Calculated properties

single Li atom on suspended monolayer h-BN with a B monovacancy, 6% biaxial tension applied was studied in RPBE on r²SCAN+rVV10 geometries (remark: not checked against measurements; leaving the opening costs more), where its cross-layer diffusion barrier starting at the landing site equals 0.66 eV.
wurtzite-type GaN with zinc substituted on 8.33% and zirconium on 8.33% of the cation sites ((0001) thin film under -2% biaxial strain, one quasirandom Ga40Zn4Zr4N48 supercell) was studied in LDA (remark: not checked against measurements), where its a-axis lattice parameter equals 3.133 Å and its c equals 5.225 Å.
thermal AB-cycle ALD of MoSi2 (A = Mo(CO)6, B = SiH3Cl) on Si-terminated tetragonal MoSi2(112) (doses: 10 Pa for 2 s then 100 Pa for 10 s, with 5 s purges) was studied in a mean-field microkinetic model on rev-vdW-DF2 (worse than guessing on published processes) (remark: this model missed its lab check; the model has no sink for the precursor's carbon, so any that stays limits growth; saturation is unsure, as dense layers rebuild the surface; no growth of MoSi2; that may be false, as this functional puts deposition too far uphill), where its net growth per cycle (GPC) of Mo at 100 °C equals 0.00 atoms/nm², its net growth per cycle (GPC) of Si at 100 °C equals 0.00 atoms/nm², its net growth per cycle (GPC) of Mo at 200 °C equals 0.00 atoms/nm², its net growth per cycle (GPC) of Si at 200 °C equals 0.00 atoms/nm², its net growth per cycle (GPC) of Mo at 300 °C equals 0.00 atoms/nm² and its net growth per cycle (GPC) of Si at 300 °C equals 0.0084 atoms/nm².
An O atom (bonded to 4 In; 3.11 Å from the defect) at interstitial H (charge -1; as a hydroxyl; nearest metals In at 2.7 Å, In at 2.7 Å, In at 2.8 Å, In at 3.0 Å and In at 3.1 Å) in In2O3 (amorphous) was studied in HSE06 on r²SCAN geometries (remark: such values missed their lab check; a learned potential made the glass; it may ionize in a larger cell; metals trap two of the electrons, and in HSE06 such forms are almost never as stable as charge +1), where its ¹⁷O C_Q equals -2.19 MHz.
Within TASK, a stack of orthorhombic HfO2(100) on amorphous Al2O3 (at interface 2) (remark: one small model of the interface; the same calculation in HSE06 missed its lab check) is found to have a valence band offset (VBM of orthorhombic HfO2 less that of amorphous Al2O3) of -0.59 eV and a conduction band offset (CBM of amorphous Al2O3 less that of orthorhombic HfO2) of 0.90 eV.
Within HSE06 (relaxed in HSE06), self-trapped holes (a peroxide at charge +2) in amorphous In-Ga-Zn oxide (In:Ga:Zn = 3:1:1) (on atoms within a few Å of an O site at the top of the valence band, originally bonded to Zn at 1.88 Å, Zn at 1.97 Å, In at 2.09 Å) (remark: a learned potential made the glass; not checked against measurements, and a related check on crystals missed; one site in one model) is found to have an Ec − ε(+2/0) of 1.63 eV, an Ec − ε(+2/+1) of 1.44 eV, an Ec − ε(+1/0) of 1.81 eV, an ε(+2/0) − Ev of 0.73 eV, an ε(+2/+1) − Ev of 0.91 eV and an ε(+1/0) − Ev of 0.54 eV.
perovskite SrTiO3:Y,F (1 Y_Ti + 1 F_O per 4 f.u.) (minimum-energy configuration among those sampled, fully optimized, P1 symmetry, a ≤ b ≤ c in pseudocubic notation, monodomain, clamped-cell response at 0 K) was studied in LDA (remark: the same calculation in r2SCAN+rVV10 missed its lab check; the cell is polar, so this may be a frozen ferroelectric's response; omits the quantum motion that keeps real SrTiO3 non-polar), where its effective k value along a over ±1 MV/cm equals 96.8, its polarization change ΔP along a under 1 MV/cm applied in the dielectrically stiffer sense equals 5.88 μC cm⁻², its stored energy density ∫E dP from 0 to 1 MV/cm along a, in the stiffer sense equals 2.65 J/cm³, its ΔPa at E = 1 MV/cm (softer polarity) equals 11.08 μC cm⁻² and its energy-storage density W at E = 1 MV/cm (E ∥ a, softer sense) equals 5.50 J/cm³.
The reaction Ga (second layer) + Si (top layer) → Ga (top layer) + Si (second layer) (direct exchange between the top two layers; the two bonded atoms swap places directly, with no adatom or vacancy to help) on clean Si(001)-(2×1) under +3.0% biaxial strain (surface supercell of 2.51 nm²) was studied in rev-vdW-DF2//r²SCAN+rVV10 (remark: not checked against measurements; a bare dimer is flat rather than buckled in some state; a structure isn't fully relaxed; its electronic state is in doubt; on this stretched face a flat dimer may be lower; other bonds change too), where its activation energy barrier (Ea) equals 1.43 eV and its reverse barrier equals 1.91 eV.
Within B2GP-PLYP-D3(BJ)//ωB97X-D3(BJ), the gas-phase ion-pair formation e⁻ + CH2NHMe → CH2=NH⁺ + CH3⁻ + e⁻ (parent molecule: methylaminomethyl radical) (remark: not checked against measurements) is found to have a 0 K thermochemical limit for the reaction of 10.70 eV.
interstitial H in non-crystalline In-Ga oxide of metal ratio In:Ga = 1:2 (charge state -1, H bonded to Ga (1.55 Å), closest O 2.55 Å away from H) was studied in r2SCAN (remark: a learned potential made the glass; this method's wavenumbers just missed their lab check), where its highest harmonic vibrational frequency of H equals 1965 cm-1 and its net atomic charge of H from Bader analysis equals -0.38 e.
The reaction O-H* + Ru(EtCp)2 → O-Ru(EtCp)* + EtCpH (Ru(EtCp)2 = bis(ethylcyclopentadienyl)ruthenium) at a full inhibitor layer of aniline (bound by aniline + OH* → C6H6N* + H2O; 4.5 per nm²), less one molecule per cell, on amorphous Al2O3 film surface with an areal OH density of 7.2/nm² (supercell area of 1.11 nm²) was studied in r²SCAN+rVV10 (remark: not checked against measurements; a surface atom is drawn up, over an unknown barrier; from a constrained structure, not a true saddle; one patch of a glass that a learned potential made; the slab has a lower form), where its TS energy relative to separated reactants equals 4.03 eV and its ΔETS = ETS(with inhibitor) − ETS(without inhibitor), best site on each surface equals 3.16 eV.
an isolated pair of neutral Rh and Pb atoms (lowest electronic state found, spin-unrestricted) was studied in scalar-relativistic r²SCAN (remark: spin-contaminated, so the true ground state's may differ), where its net number of unpaired electrons at 0.5 Å equals 1.
Within HSE06 on r²SCAN+rVV10 geometries, a free-standing (111)-cut slab of CaF₂-type CeO2 (Fm-3m) containing 3 cation planes (before adsorption) (remark: this method missed its lab check; the k-mesh can miss a band edge) is found to have a depth of the bulk valence band maximum below the average of the two surface vacuum levels of 7.30 eV.
the gas-phase dissociative ionization e⁻ + AsH2(OiPr) → AsH2⁺ + OiPr + 2 e⁻ was studied in PBE0-D3(BJ)//ωB97X-D3(BJ) (remark: not checked against measurements), where its 0 K thermochemical limit for the reaction equals 12.20 eV.
Within ωB97M-V/SMD//B3LYP-D4, hydrolysis of the Si–N bond in the silicon nitride cluster model Si(NH2)3-NH2 by water in aqueous solution (alternative associative route rather than the lowest found, in neat water with 3 additional explicit waters) (remark: this method missed its lab check; ωB97M-V's Si-N barriers are far below those from measured etch rates) is found to have a Gibbs free energy of activation ΔG‡ at 25 °C for the greatest climb from the reactants or any previously reached minimum of 77.1 kJ mol⁻¹.
Within PBEsol, V_Ti-mediated Zr_Ti diffusion in delta-TiN (path: the lowest for long-range travel) (remark: not checked against measurements) is found to have a ΔP_min, lowest principal value of the transition-state elastic dipole tensor less the orientational average of the ground-state one (P > 0 for expansion) of -7.4 eV, a ΔP2 (ΔP1 ≤ ΔP2 ≤ ΔP3), principal values of the saddle-point elastic dipole minus the orientation-averaged ground-state dipole, positive = expansive of -1.9 eV and a largest principal value of the saddle-point elastic dipole tensor relative to the orientationally averaged ground-state dipole tensor (positive for lattice expansion) of 30.7 eV.
(P, N) co-doped rutile TiO2 with 2 P replacing Ti and 2 N replacing O in 8 formula units (lowest-energy arrangement identified, zero stress, space group C2, ideal rutile cell setting with a ≤ b) was studied in r²SCAN+rVV10 (remark: not checked against measurements; the rutile cell is partly reconstructed), where its cell length a equals 4.633 Å, its cell parameter along the b axis equals 4.633 Å, its lattice constant c equals 2.992 Å, its formula unit volume Vfu equals 31.88 Å^3 and its maximum deviation of the cell angles from 90° equals 4.7 degrees.
Within ωB97M-V//ωB97X-D3(BJ), gaseous CH3C≡CH (name: propyne) is found to have a vertical ionization energy of 10.31 eV and an IP_ad of 10.05 eV.
The reaction C4H10N* + H* → BuNH2 at a full inhibitor layer of butylamine (bound by BuNH2 + OH* → C4H10N* + H2O; 4.2 per nm²) on amorphous HfO2 with 6.7 OH per nm² (1.19 nm² cell) was studied in transition-state theory on optB88-vdW//r²SCAN+rVV10 (remark: r2SCAN+rVV10 missed its lab check on layers' densities and losses; one patch of a glass that a learned potential made), where its Ea(forward, 250 °C) in the Arrhenius rate law equals 0.61 eV, its log10[k₊ (s⁻¹)] for the forward reaction at 250 °C equals 6.7, its log10 of the back-reaction rate constant in s⁻¹ at 250 °C equals 8.5, its kB T² d ln k_des/dT for the gaseous product at 250 °C equals 0.92 eV and its log10 k_des (k_des in s⁻¹) for the gaseous product at 250 °C equals 9.1.
Within r²SCAN+rVV10, GaN in the zinc blende structure with zinc occupying 12.5% of the cation sites and compensating vacancies at 4.17% of the nitrogen sites (no applied stress, one SQS realization with cell contents Ga42Zn6N46) is found to have a mean atomic charge of Ga from Bader analysis of 1.64 e, a mean atomic charge of Zn from Bader analysis of 1.04 e and a mean atomic charge of N from Bader analysis of -1.63 e.
Within optB88-vdW//rev-vdW-DF2, MoCp(CO)2(NO) adsorbed on Mo(110) precovered with 9.1 NH per nm² (A = 1.75 nm²) (remark: the same calculation in rev-vdW-DF2 missed its lab check on clean surfaces; an adsorbed state may be short-lived; it may split as it lands) is found to have a weakening of adsorption relative to the clean surface (positive if weaker) of 0.95 eV.
An H on metal at an O vacancy holding one H (charge -1; with two electrons trapped on metals) in amorphous oxide with a metal composition of In:Ga:Zn = 5:1:3 was studied in LAK on r²SCAN geometries (remark: such values missed their lab check, which had only other elements; a learned potential made the glass; most sites may ionize in a larger cell; most sites are probably less stable than at charge +1), where its site-averaged ²H NMR quadrupolar coupling magnitude C_Q (6 sites) equals 0.067 MHz, its ²H nuclear quadrupole coupling constant C_Q (absolute value, minimum over 6 sites) equals 0.036 MHz, its largest absolute ²H quadrupole coupling constant C_Q among 6 sites equals 0.088 MHz and its standard deviation (1σ) of the magnitude of the ²H quadrupolar coupling constant C_Q over 6 sites equals 0.022 MHz.
An isolated [010] wire in vacuum, 0.58 nm in diameter, of IrSi (iridium silicide) [Pnma, #62] (6 atoms/cell, cell formula Ir3Si3) was studied in r2SCAN (remark: magnetic here, unlike the bulk, perhaps spuriously), where its average relaxation-induced bond strain with respect to the ideal as-cut geometry equals -2.5 % and its max. NW cross-sectional width (nucleus to nucleus) equals 4.0 Å.
Within HSE06//r²SCAN+rVV10, the removal of one surface atom as H2O(g) on initially bare wurtzite ZnO(10-10), after adsorbing 3.0 HF per nm² (1.34 nm² cell) (remark: not checked against measurements; an upper bound) is found to have a removal energy at the easiest site found, with any ligands taken from the surface of 1.63 eV.
An isolated [111] wire in vacuum, 1.24 nm in diameter, of Nb [Im-3m, #229] (19 atoms per period) was studied in RPBE on rescaled r²SCAN geometries (remark: this method missed its lab check on elements' work functions), where its Φ equals 3.93 eV.
Within r²SCAN+rVV10//rev-vdW-DF2, the reaction RuCp2(g) + 1/3 (CH3)3CNH2(g) → Ru(s) + 2 CpH(g) + 1/3 CH3CCH(g) + 1/3 HCN(g) (remark: this method missed its lab check, putting depositions too far uphill) is found to have a reaction energy from total electronic energies of 2.15 eV, a ΔG_rxn (200 °C, each gas at 1 bar) of 0.81 eV, a ΔG_rxn (300 °C, each gas at 1 bar) of 0.55 eV and a ΔG_rxn (400 °C, each gas at 1 bar) of 0.31 eV.
the reaction SiH* → H* + Si* on W(110) was studied in optB88-vdW//rev-vdW-DF2 (remark: not checked against measurements), where its reaction energy at infinite separation of the adsorbed species equals -0.30 eV.
Within CCSD(T)//PBE0-D3(BJ), the gas-phase reaction RhI2 → RhI + I (remark: not checked against measurements; a ground state's spin is unsure; spin-orbit coupling is treated only roughly; a large T1 diagnostic; the program warned about an electronic state) is found to have a BDE at 298 K of 181.3 kJ mol⁻¹.
Within r²SCAN on rescaled PBEsol geometries, a suspended (110)-oriented film, 1.4 nm in thickness, of Co-Al compound CoAl [Pm-3m, #221] (7 ML, T = 300 K, I ∥ [001]) (remark: not checked against measurements) is found to have a width-normalized ballistic conductance at ΔEF = -0.2 eV of 11.8 G₀/nm, a width-normalized ballistic conductance at ΔEF = -0.1 eV of 11.8 G₀/nm, a width-normalized ballistic conductance at ΔEF = +0.1 eV of 10.1 G₀/nm and a width-normalized ballistic conductance at ΔEF = +0.2 eV of 10.5 G₀/nm.
the loss of one H atom from adsorbed CH2CH2I to the Ir(111) surface, leaving CH2CHI* and H* was studied in r²SCAN+rVV10//rev-vdW-DF2 (remark: not checked against measurements), where its reaction energy at infinite separation of the adsorbed species equals 0.01 eV.
MeOH adsorbed on bare Si(100), with buckled dimers (p(2×2)) (coverage 0.85 per nm², intact) was studied in r²SCAN+rVV10 (remark: this method missed its lab check), where its adsorbate binding energy Eb (more negative = stronger binding) equals -1.21 eV.
An O atom (of a hydroxyl; neighbours Zn at 2.07 Å (which has 5 O), In at 2.09 Å (4 O); H at 0.968 Å; 0.97 Å from the defect) at an O vacancy holding two H (charge +2; as one H on metal and a hydroxyl; the missing O was bonded to 2 In, 1 Ga and 1 Zn; nearest metals Zn at 2.0 Å, Ga at 2.1 Å, In at 2.6 Å, In at 2.7 Å and Ga at 3.3 Å) in a-InGaZnO4 (low density, 4.75 g/cc) was studied in HSE06 ΔSCF on r²SCAN geometries (remark: a learned potential made the glass; without the cell's charged background, about 0.2 eV higher per unit of positive charge), where its O 1s chemical shift in binding energy, referenced to the average of all O sites in the defect-free film equals 1.95 eV.